second transition state in the aqueous cleavage of the Si-Si bond of Si(SiH3)(OH)2-SiH3 (a cluster model of silicon) by HF2⁻, 3 further explicit waters, etchant at 1 mol/L, associative path; at this point: Si-Si breaks | ωB97M-V/SMD//B3LYP-D4 | Si-Si Wiberg bond order (bond to the leaving group) 0.21 | intrinsic atomic orbital charge on the central Si 1.49 e | intrinsic atomic orbital charge on the leaving Si -0.24 e
first intermediate in the aqueous cleavage of the Si-Si bond of SiH2(OH)-SiH(SiH3)2 (a cluster model of silicon) by F⁻, 3 further explicit waters, etchant at 1 mol/L, associative path; at this point: adduct | ωB97M-V/SMD//B3LYP-D4 | Si-Si Wiberg bond order (bond to the leaving group) 0.91 | intrinsic atomic orbital charge on the central Si 0.96 e | intrinsic atomic orbital charge on the leaving Si -0.06 e | Si-F Wiberg bond order (new bond) 0.40
third intermediate in the aqueous oxidation of the Si-Si bond of Si(SiH3)F2-SiH3 (a cluster model of silicon) by HO2⁻, 3 further explicit waters, etchant at 1 mol/L, multistep oxidation; at this point: adduct | ωB97M-V/SMD//B3LYP-D4 | Si-Si Wiberg bond order (bond to the leaving group) 0.91 | intrinsic atomic orbital charge on the central Si 1.18 e | intrinsic atomic orbital charge on the leaving Si 0.30 e | Si-O Wiberg bond order (new bond) 0.53
first intermediate in the aqueous oxidation of the Si-Si bond of SiH2(OH)-SiH2CH3 (a cluster model of carbon-doped silicon) by peracetic acid, 3 further explicit waters, etchant at 1 mol/L, multistep oxidation; at this point: adduct | ωB97M-V/SMD//B3LYP-D4 | Si-Si Wiberg bond order (bond to the leaving group) 0.95 | intrinsic atomic orbital charge on the central Si 0.83 e | intrinsic atomic orbital charge on the leaving Si 0.57 e
the first transition state in the aqueous oxidation of the Si-Si bond of Si(SiH3)(NH2)(OH)-SiH3 (a cluster model of silicon with nitrogen) by H2O2, 3 further explicit waters, etchant at 1 mol/L, multistep oxidation; at this point: Si-O forms and 4 H transfers | ωB97M-V/SMD//B3LYP-D4 | Si-Si Wiberg bond order (bond to the leaving group) 0.90 | intrinsic atomic orbital charge on the central Si 1.01 e | intrinsic atomic orbital charge on the leaving Si 0.32 e | Si-O Wiberg bond order (forming bond) 0.44
second transition state in the aqueous oxidation of the Si-Si bond of SiH2(OH)-SiH2BH3⁻ (a cluster model of boron-doped silicon) by HO2⁻, 3 further explicit waters, etchant at 1 mol/L, multistep oxidation; at this point: Si-O forms, Si-Si breaks, O-O breaks and H transfer | ωB97M-V/SMD//B3LYP-D4 (remark: continuum solvation is poor at so high a charge) | Si-Si Wiberg bond order (bond to the leaving group) 0.75 | intrinsic atomic orbital charge on the central Si 0.96 e | intrinsic atomic orbital charge on the leaving Si 0.30 e
first intermediate in the aqueous cleavage of the Si-Si bond of SiH2(OH)-SiH2F (a cluster model of silicon) by OH⁻, 3 further explicit waters, etchant at 1 mol/L, associative path; at this point: adduct | ωB97M-V/SMD//B3LYP-D4 | Si-Si Wiberg bond order (bond to the leaving group) 0.95 | intrinsic atomic orbital charge on the central Si 0.99 e | intrinsic atomic orbital charge on the leaving Si 0.69 e
Si(GeH3)(SiH3)(OH)-SiH3(aq), reactant state, dash marks the bond to be attacked | ωB97M-V/SMD//B3LYP-D4 | Si-Si Wiberg bond order (bond to the leaving group) 0.97 | intrinsic atomic orbital charge on the central Si 0.56 e | intrinsic atomic orbital charge on the leaving Si 0.39 e | HOMO energy -9.168 eV | LUMO energy (may be a diffuse state) 0.744 eV
the first intermediate in the aqueous cleavage of the Si-Si bond of Si(SiH3)2(OH)-SiH3 (a cluster model of silicon) by F⁻, 1 further explicit water, etchant at 1 mol/L, associative path; at this point: adduct | ωB97M-V/SMD//B3LYP-D4 | Si-Si Wiberg bond order (bond to the leaving group) 0.95 | intrinsic atomic orbital charge on the central Si 0.55 e | intrinsic atomic orbital charge on the leaving Si 0.37 e | Si-F Wiberg bond order (new bond) 0.14
the second transition state in the aqueous oxidation of the Si-Si bond of SiH2(OH)-SiH2CH3 (a cluster model of carbon-doped silicon) by HO2⁻, 3 further explicit waters, etchant at 1 mol/L, multistep oxidation; at this point: Si-O forms, Si-Si breaks, O-O breaks and H transfer | ωB97M-V/SMD//B3LYP-D4 | Si-Si Wiberg bond order (bond to the leaving group) 0.73 | intrinsic atomic orbital charge on the central Si 0.99 e | intrinsic atomic orbital charge on the leaving Si 0.54 e
second transition state in the aqueous cleavage of the Si-Si bond of Si(SiH3)(NH2)(OH)-SiH3 (a cluster model of silicon with nitrogen) by OH⁻, 3 further explicit waters, etchant at 1 mol/L, associative path; at this point: Si-Si breaks | ωB97M-V/SMD//B3LYP-D4 | Si-Si Wiberg bond order (bond to the leaving group) 0.33 | intrinsic atomic orbital charge on the central Si 1.35 e | intrinsic atomic orbital charge on the leaving Si -0.17 e
first transition state in the aqueous cleavage of the Si-Si bond of Si(BH3⁻)(SiH3)(OH)-SiH3 (a cluster model of silicon with boron) by F⁻, 3 further explicit waters, etchant at 1 mol/L, direct path with no adduct; at this point: Si-F forms and Si-Si breaks | ωB97M-V/SMD//B3LYP-D4 (remark: continuum solvation is poor at so high a charge) | Si-Si Wiberg bond order (bond to the leaving group) 0.26 | intrinsic atomic orbital charge on the central Si 1.10 e | intrinsic atomic orbital charge on the leaving Si -0.21 e | Si-F Wiberg bond order (forming bond) 0.47